First-principles data

Q: What does detailed balance with unit sticking on rev-vdW-DF2 give for CH3 adsorbed on Mo(111) (remark: this method missed its lab check on binding energies)?
A: The log10 of the desorption rate constant in s⁻¹ at 200 °C is -8.8, the log10 of the desorption rate constant in s⁻¹ at 300 °C is -4.5 and the log10 of the desorption rate constant in s⁻¹ at 400 °C is -1.4.

Task: estimate the detailed balance with unit sticking on rev-vdW-DF2 result for NO on Ir(211) (remark: this method missed its lab check on binding energies).
Answer: log10 of the desorption rate constant in s⁻¹ at 200 °C -14.3, log10 of the desorption rate constant in s⁻¹ at 300 °C -9.1 and log10 of the desorption rate constant in s⁻¹ at 400 °C -5.4

Q: What does detailed balance with unit sticking on rev-vdW-DF2 give for CH3CHCHC(CH3)O on the Al-terminated (100) surface of RuAl (remark: this method missed its lab check on binding energies)?
A: The log10 of the desorption rate constant in s⁻¹ at 200 °C is -9.4, the log10 of the desorption rate constant in s⁻¹ at 300 °C is -4.4 and the log10 of the desorption rate constant in s⁻¹ at 400 °C is -1.0.

Task: estimate the detailed balance with unit sticking on optB88-vdW//rev-vdW-DF2 result for AlH2(acac) on Al/Co-terminated CoAl(110) (acac: acetylacetonate) (remark: the same calculation in rev-vdW-DF2 missed its lab check on binding energies; some starts fell apart, so it may be short-lived).
Answer: log10 of the desorption rate constant in s⁻¹ at 200 °C -17.3, log10 of the desorption rate constant in s⁻¹ at 300 °C -11.2 and log10 of the desorption rate constant in s⁻¹ at 400 °C -6.9

Q: What does detailed balance with unit sticking on rev-vdW-DF2 give for CH2NH adsorbed on Al-terminated Al3Ta(110) (remark: this method missed its lab check on binding energies)?
A: The log10 of the desorption rate constant in s⁻¹ at 200 °C is 1.8, the log10 of the desorption rate constant in s⁻¹ at 300 °C is 4.6 and the log10 of the desorption rate constant in s⁻¹ at 400 °C is 6.5.

Task: estimate the detailed balance with unit sticking on optB88-vdW//rev-vdW-DF2 result for SiH3Cl on the Si-terminated C49-TiSi2(021) surface (a < c < b) (remark: the same calculation in rev-vdW-DF2 missed its lab check on binding energies).
Answer: log10 of the desorption rate constant in s⁻¹ at 200 °C 12.2, log10 of the desorption rate constant in s⁻¹ at 300 °C 12.8 and log10 of the desorption rate constant in s⁻¹ at 400 °C 13.2

Task: estimate the detailed balance with unit sticking on optB88-vdW//rev-vdW-DF2 result for Al(CH3CH(CH2)CH3)2(N(CH3)2) adsorbed on Al-terminated γ-TiAl(110) (remark: the same calculation in rev-vdW-DF2 missed its lab check on binding energies).
Answer: log10 of the desorption rate constant in s⁻¹ at 200 °C -0.3, log10 of the desorption rate constant in s⁻¹ at 300 °C 3.2 and log10 of the desorption rate constant in s⁻¹ at 400 °C 5.6

Q: What does detailed balance with unit sticking on rev-vdW-DF2 give for SiBrCl3 adsorbed on Si-terminated ZrSi2(021) (axes c < a < b) (remark: this method missed its lab check on binding energies)?
A: The log10 of the desorption rate constant in s⁻¹ at 200 °C is 12.9, the log10 of the desorption rate constant in s⁻¹ at 300 °C is 13.4 and the log10 of the desorption rate constant in s⁻¹ at 400 °C is 13.8.